4H-SiC(0001) with one Si–OH bond at every outermost Si atom, loss peak (mostly the O-H stretch of hydrogen-bonded OH bonded to Si) in the infrared difference spectrum (after less before, reacting groups only, field normal to the surface, 20 cm-1 line width) of the step O-H* + SiMe3(NMe2) → O-SiMe3* + HNMe2, simulation cell of 1.0 nm² by r²SCAN+rVV10 (remark: an idealized termination; the product may have lower forms) => harmonic vibrational wavenumber ν̃ 3647 cm⁻¹
saddle-point configuration for an inward O hop at the (Al,Ir)-terminated IrAl(110) surface, O coverage 2.0 atoms/nm², between the most stable subsurface sites at depths of up to 2.15 Å and 2.15–4.3 Å by rev-vdW-DF2 (remark: a whole plane shifted sideways, so it may depend on the slab's size) => vertical position of O above the clean surface's outermost atoms -3.02 Å, distance between O and the closest Al atom 1.77 Å, distance between O and the closest Ir atom 2.08 Å, net Bader charge of O -1.39 e
ZnInGaO₄ (R3m), Au-for-Ga substitution (Au_Ga), ordered cell, neutral defect by HSE06 => nearest-neighbor Au–O distance (2 O atoms) 1.98 Å, radial force constant k_r between Au and each of its 2 nearest O neighbours 15.0 eV/Å², 3rd to 4th shortest Au–O interatomic distance 2.01 Å, Au–O bond-stretching force constant k (3rd–4th closest O atoms) 12.0 eV/Å², d(Au–O) for the 5th nearest O atom 2.41 Å, Au–O stretching force constant for the 5th nearest O atom 1.1 eV/Å²
gas-phase dissociation TeH(iPr) → Te(iPr) + H by ωB97M-V//ωB97X-D3(BJ) (remark: not checked against measurements; a structure keeps a stray imaginary mode) => D_0 2.68 eV
aqueous conversion of [Fe(CH2O2)(OH)(H2O)4]²⁺ (octahedral, sextet, ligand bound by 1 carboxyl O, protonated at carboxyl O) to [Fe(CHO2)(H2O)5]²⁺ (octahedral, sextet, ligand bound by 1 carboxyl O), balanced by liquid water; ligand, in any protonation state: formate by PBE0-D3(BJ)/SMD//B3LYP-D4 with no outer waters (remark: not checked against measurements) => ΔG° at 25 °C -3.6 kJ mol⁻¹
gas-phase reaction WCl₆ + HCOOH → W(HCOO)Cl₅ + HCl by PBE0-D3(BJ)//ωB97X-D3(BJ) (remark: the same calculation in ωB97M-V missed its lab check on activation energies; part of the path wasn't followed, so the barrier may be higher) => ΔH‡(298 K) relative to separated reactants on the singlet surface 90.6 kJ mol⁻¹
Ru(cymene)(tmm) adsorbed on Ru(0001), cymene: p-cymene, tmm: trimethylenemethane by detailed balance with unit sticking on r²SCAN+rVV10//rev-vdW-DF2 (remark: the same calculation in rev-vdW-DF2 missed its lab check on binding energies) => log10 of the rate constant for desorption in s⁻¹ at 200 °C -6.3, log10 of the rate constant for desorption in s⁻¹ at 300 °C -2.0, log10 of the rate constant for desorption in s⁻¹ at 400 °C 1.0
α-Al₂O₃, Cu-for-Al substitution (Cu_Al), defect charge -2, Cu in a relaxed off-site position, scattering by free carriers excluded, 1e20 defects per cm³ by r²SCAN + T-matrix and Boltzmann transport (remark: this method missed its lab check on dopants that give free carriers; the defect's scattering is probably a little low) => avg. phonon-defect relaxation rate 1/τ_def (f = 2 THz) 1.5 ns⁻¹, avg. phonon-defect relaxation rate 1/τ_def (f = 3 THz) 78 ns⁻¹, avg. phonon-defect relaxation rate 1/τ_def (f = 4 THz) 140 ns⁻¹, avg. phonon-defect relaxation rate 1/τ_def (f = 6 THz) 97 ns⁻¹, avg. phonon-defect relaxation rate 1/τ_def (f = 8 THz) 140 ns⁻¹, avg. phonon-defect relaxation rate 1/τ_def (f = 12 THz) 180 ns⁻¹
decomposition of surface-bound CH₃C(C)OH to CH₃C(C)O* and H* on Ru/Si-terminated CsCl-type RuSi (110) by r²SCAN+rVV10//rev-vdW-DF2 (remark: not checked against measurements) => reaction energy at infinite separation of the adsorbed species 0.05 eV
monoclinic ZrO₂, Zr self-interstitial (Zrᵢ), charge +1, spin 1/2, about C1 symmetry, nucleus: Zr with 7 O at 2.13 to 2.29 Å and 1 Zr at 2.76 Å, 2.76 Å from the atom with the most spin by HSE06 (remark: hardly checked against measurements for such a metal; much of the isotropic part may be the PAW potential's error; the isotropic part is numerically unsure by about 3 MHz; the orbital term is left out, and may be large; the isotropic part lacks core polarization) => isotropic hyperfine parameter a for zirconium-91 -13.8 MHz
a-InGaO (In:Ga = 3:1), O atom (neighbours In at 2.04 Å (which has 6 O), In at 2.09 Å (5 O), In at 2.13 Å (6 O); 3.0 Å from the defect) at an O vacancy (charge +1; the missing O was bonded to 1 In and 2 Ga; nearest metals Ga at 1.7 Å, Ga at 2.2 Å, In at 2.2 Å, In at 3.2 Å and Ga at 3.2 Å) by LAK on r²SCAN geometries (remark: a learned potential made the glass; this form is never the stable one in HSE06) => s-orbital spin population in the atom's PAW sphere 0.004 electrons, p spin population ρ_p inside the atom's PAW sphere 0.049 electrons
Cu₂O(100) with 5.6×10¹⁴ cm⁻² bridging OH (copper native oxide model), reaction O-H* + Hf(NMe2)4 → O-Hf(NMe2)3* + HNMe2 (Hf(NMe2)4 = tetrakis(dimethylamido)hafnium) at a full inhibitor layer of bis(dimethylamino)dimethylsilane (bound by SiMe2(NMe2)2 + H* → SiC4H12N* + C2H7N; 1.4 per nm²), less one molecule per cell,, supercell area of 1.43 nm² by HSE06-D3(BJ)//r²SCAN+rVV10 (remark: not checked against measurements; the separated products may be too high) => overall energy change of reaction from isolated reactants to isolated products -2.06 eV
amorphous Ga₂O₃, Ga atom (bonded to 4 O at 1.85 to 1.87 Å), defect-free, melt-quenched sample 4 by HSE06 on r²SCAN geometries (remark: such values missed their lab check; a learned potential made the glass) => NQCC C_Q for Ga-71 -19.5 MHz
a-GaZnO (Ga:Zn = 5:1), O atom (bonded to 2 Ga and 1 Zn; 3.93 Å from the defect) at an O vacancy (charge 0; the missing O was bonded to 3 Ga; nearest metals Ga at 1.6 Å, Ga at 1.6 Å, Ga at 2.3 Å, Ga at 3.3 Å and Ga at 3.7 Å) by HSE06 on r²SCAN geometries (remark: such values missed their lab check; a learned potential made the glass; the sign means little, as η is near 1) => nuclear quadrupole coupling constant C_Q of ¹⁷O -5.62 MHz
bulk Ge (Fd-3m) containing N_Ge defects at a site fraction of 0.781% (3.4×10²⁰ cm⁻³), periodic neutral impurities, r2SCAN lattice of the undoped host, spin-orbit coupling neglected, conduction band minimum taken at the L point by r2SCAN (remark: not checked against measurements; one dopant per cell can't show mixed charge states) => host-band free-carrier count per dopant 0.00
Si nitride Si-N scission by H₃PO₄ (Si(NHSiH₃)₂(NH₂)-NHSiH₃ cluster, aqueous phase), extra explicit waters: 3, etchant: 1 M, mechanism: associative by ωB97M-V/C-PCM//B3LYP-D4 (remark: this method missed its lab check) => ΔG_PC relative to isolated reactants (T = 25 °C) -46.6 kJ mol⁻¹